Simulation summary

[HSE06 on r²SCAN geometries] amorphous InGaZnO4 (cooled at 3 K/ps), O atom (bonded to 2 Ga and 1 Zn; 2.70 Å from the defect) at interstitial H (charge -1; as H on metal; nearest metals Ga at 1.6 Å, Zn at 2.0 Å, Zn at 2.4 Å, Ga at 3.1 Å and Zn at 3.1 Å) (remark: such values missed their lab check; a learned potential made the glass; usually not the lowest form at this charge): oxygen-17 quadrupolar coupling C_Q = 4.91 MHz
[harmonic transition-state theory on RPBE//rev-vdW-DF2] Rh(211) surface step *Rh(acac)2 → *Rh(CH3C(O)CHC(CH2)O)(acac) + *H, acac: acetylacetonate: lg(k_fwd/s⁻¹) at 200 °C = 5.5, lg(k_fwd/s⁻¹) at 300 °C = 6.4, lg(k_fwd/s⁻¹) at 400 °C = 7.0, log10 of the reverse rate constant in s⁻¹ at 300 °C, per site at unit coverages = 4.6
[r²SCAN+rVV10] adsorbate-free anatase TiO2(101), reaction Ti* + SiCl4(g) → [1 Si in Ti's place]* + TiCl4(g) at a top Ti atom (originally bonded to 5 O), 1.55 nm² supercell (remark: not checked against measurements): ΔE of the conversion reaction = 0.00 eV
[r2SCAN] alpha-gallium nitride, tungsten-for-gallium substitution (WGa), lowest-energy configuration for each charge state (remark: not checked against measurements): algebraically smallest eigenvalue of Pij, the elastic dipole tensor, in the +2 charge state with EF at the valence-band edge (positive if the crystal expands) = 2.1 eV, intermediate principal component of the defect elastic dipole in charge state +2, Fermi energy at the valence-band maximum, positive for a defect that expands the host = 9.9 eV, highest elastic dipole principal value for the defect with charge +2, Fermi level at the top of the valence band (expansion positive) = 12.0 eV
[PBEsol ΔSCF on r²SCAN+rVV10 geometries] hydroxylated α-Al2O3(0001) termination with 15.3 μ-OH/nm², O atom (in a molecule with no bond to the surface; bonded to H and C; accepting 2 H bonds from O, donating an H bond to O) of intact adsorbed EtOH, adsorbed at a surface density of 0.73 × 10¹⁴ per cm²: oxygen 1s ionisation energy referred to the adsorbate-free surface's vacuum level after calibration against a single measured line = 536.80 eV, EB(O 1s) − EB(substrate O 1s) = 2.46 eV
[r²SCAN ΔSCF on r²SCAN+rVV10 geometries] non-crystalline HfO2 carrying 6.7 OH per nm² of surface, C atom (in C2F3O2; bonded to 2 O and C) of reacted CF3COOH (split into C2F3O2 (on Hf) and H (on O)), adsorbed at a surface density of 0.84 × 10¹⁴ per cm² (remark: not checked against measurements; one small patch, and a learned potential made the glass; other products may be lower): C 1s BE shift due to initial-state effects (ref. C bound to 2 O and C in CF3COOH vapour) = -0.99 eV
[ωB97X-D3(BJ)] gaseous GaMe(NiPr2)⁻, singlet, anion of: (diisopropylamido)(methyl)gallium: zero-point energy = 6.222 eV
[r²SCAN+rVV10] ZrO2 (polar orthorhombic Pca2₁) doped with Be on 9.38% of the cation sublattice and charge-balanced by vacancies on 4.69% of O sites, zero pressure, one Zr29Be3O61 SQS (remark: a more distorted form of the stress-free polar phase is lower): mass density = 5.603 g/cm3, effective frequency of the polar phonons = 312 cm⁻¹